Calculated properties

According to transition-state theory with Eckart tunneling on PW6B95-D3(BJ)//ωB97X-D3(BJ), the gas-phase reaction CH3CH2SH + cyclo[OSiH2OSiH2OSiH2OSiH2] → CH3CH2SSiH2OSiH2OSiH2OSiH2OH (second reactant: a molecular model of a siloxane ring of four Si; surface modeled: silica) (remark: not checked against measurements) has a log10 of the rate constant in cm³ molecule⁻¹ s⁻¹ (100 °C, high-pressure limit) of -33.4, a log10 of the rate constant in cm³ molecule⁻¹ s⁻¹ (200 °C, high-pressure limit) of -29.7, a log10 of the rate constant in cm³ molecule⁻¹ s⁻¹ (300 °C, high-pressure limit) of -27.2 and a log10 of the rate constant in cm³ molecule⁻¹ s⁻¹ (400 °C, high-pressure limit) of -25.5.
According to r2SCAN + harmonic transition-state theory, an O vacancy near the interface of amorphous HfO2 on amorphous InGaZnO4 (0.1 Å into the amorphous InGaZnO4 from interface 2, total charge +1, reaction: H in the O vacancy → the vacancy + H on a nearby anion) (remark: one path at one site in one model; an end point may not be fully relaxed; only H's modes are counted; no tunnelling; not checked against measurements) has a kinetic isotope effect on the forward rate, hydrogen over deuterium (at 125 °C) of 1.7 and a kinetic isotope effect on the forward rate, hydrogen over deuterium (at 400 °C) of 1.5.
According to r2SCAN+rVV10, the etch step *AlF + HF(g) → *AlF-F + H (on 1 N) (HF splitting its H-F bond) on AlN(0001), with three F for every four top Al atoms (at a site with one N that starts bonded to Al at 1.91, Al at 1.91, Al at 1.91 and Al at 1.91 Å, 1.00 nm² cell) (remark: the polar slab has an unscreened field; the saddle covers only a later part of the step) has a change in the cell's outward dipole (at the transition state, from the surface before the step) of 0.23 e Å.
At the rev-vdW-DF2 level, SiF adspecies on the Si termination of C54 TiSi<sub>2</sub>(111) shows a net Bader charge on the adsorbate of -0.34 e, a work function change on adsorption (one adsorbate per 1.36 nm²) of 0.15 eV and a highest harmonic wavenumber of the adsorbate of 815 cm-1.
According to ωB97M-V//ωB97X-D3(BJ), gaseous GeCl4 (name: germanium tetrachloride) has a Cl 3p share of the extra electron's orbital in the relaxed anion of 54 %, a Ge 4s share of the extra electron's orbital in the relaxed anion of 32 %, a Ge 4p share of the extra electron's orbital in the relaxed anion of 11 % and a root-mean-square radius of the extra electron's orbital in the relaxed anion of 2.3 Å.
At the harmonic transition-state theory on optB88-vdW//rev-vdW-DF2 level, the reaction CpH* → (Cp)* + H* on Si-terminated hexagonal MoSi2(10-11) (remark: the same calculation in rev-vdW-DF2 missed its lab check on barriers) shows a log10 of the forward rate constant in s⁻¹ (200 °C) of 4.3, a log10 of the forward rate constant in s⁻¹ (300 °C) of 5.8, a log10 of the forward rate constant in s⁻¹ (400 °C) of 6.9, a log10 of the backward rate constant in s⁻¹ (300 °C, per site at unit coverages) of 6.5 and a log10 of the reaction probability per collision from the gas (300 °C) of -1.0.
At the r2SCAN+rVV10 level, the reaction O-H* + O-Hf(NMe2)3* → (O)2Hf(NMe2)2* + HNMe2 (later ligand exchange; following O-H* + Hf(NMe2)4 → O-Hf(NMe2)3* + HNMe2; the grafted Hf is bonded to one O and two OH of the surface) on hydroxylated hexagonal La<sub>2</sub>O<sub>3</sub>(0001) at a coverage of 10.0 OH per nm² (1.20 nm² cell) (remark: this method missed its lab check on barriers) shows an activation barrier of 0.27 eV, a reverse barrier (from the adsorbed products) of 0.74 eV and an overall barrier (largest rise from any state to a later one, desorption included) of 0.73 eV.
At the LAK on r2SCAN geometries level, an O atom (bonded to 2 In and 1 Zn; 3.55 Å from the defect) at interstitial H (charge -1; as a hydroxyl; nearest metals Ga at 2.4 Å, Zn at 2.6 Å, In at 2.7 Å, Ga at 2.8 Å and In at 2.9 Å) in a-InGaZnO (In:Ga:Zn = 3:2:1) (remark: such values missed their lab check; a learned potential made the glass; it may ionize in a larger cell; metals trap two of the electrons, and in HSE06 such forms are almost never as stable as charge +1) shows a quadrupole coupling C_Q of ¹⁷O of 5.13 MHz.